We ran r²SCAN on Tl4SSe (C2/m) and found that its formation energy is -0.4 eV per atom. We ran HSE on Ca substituting for Cd in CdCN2 (R-3m) (1 in 13) and found that its computed widest gap near the Fermi level is 3.710 eV and its computed gap between filled and empty levels is 3.710 eV. We ran HSE on the (010) surface of NiGeP₃ (No. 9) (10.6 Å thick film) and found that its work function is 4.6 eV. We ran r²SCAN on the (010) surface of Mo₆Ag (No. 69) (11.0 Å thick film) and found that its mean distance to the nearest neighbour is 2.640 Å, its distance between the film's outermost nuclei is 9.137 Å and its shortest distance between two atoms is 2.526 Å. When the (110) surface of InAlSe₂ (No. 2) (14.1 Å thick film) is calculated with GGA-PBEsol, the ionization potential is 5.0 eV. We ran r²SCAN on YCu₄Ga (No. 65) and found that its density of states within about 0.4 eV of the Fermi level is 0.456 states/eV per atom. We ran HSE06+D3(BJ) on a nanosheet of TaW₂S₃Se₃ (No. 8) (1 ML) and found that its computed band gap is 0.0 eV. When a neutral vacant Hf site (Va(Hf)) (site 2 of 2) in CaHf₄S₈ (No. 166) (26-atom supercell, referenced to the pure elements) is calculated with MS-B86bl (remark: doubtful: it includes the strain energy of another functional's geometry), the formation energy is 5.5 eV. We ran HSE12 on In₂Po₅ (No. 12) and found that its computed smallest direct gap is 1.129 eV. We ran TM on a neutral Ga interstitial in SrAuZn2Ga (I4mm) (25-atom cell) and found that its density of states within about 0.4 eV of the Fermi level is 0.384 states/eV per atom. When W₂S₃Se (No. 7) is calculated with HSE06+D3, the mean spacing of the layers is 6.397 Å. We ran r2SCAN+rVV10 on a Ti-on-vanadium substitution (Ti(V)) (site 2 of 2) in V₄InC₂As (No. 187) (on 1 of 16 sublattice sites) and found that its substitution energy is -0.7 eV. When LaPt₄Ni (No. 191) is calculated with WC, the volume is 17 Å³ per atom. When the (001) surface of Cr₂Hf₂C₃ (No. 12) (4.8 Å thick film) is calculated with GGA-PBEsol, the computed band gap is 0.0 eV. When Rh21NiPt2 (Immm) is calculated with GGA-PBEsol, the volume is 14 Å³ per atom. We ran r²SCAN on the (010) surface of Cd₂ZnTe₃ (No. 9) (20.2 Å thick film) and found that its ionization potential is 5.5 eV.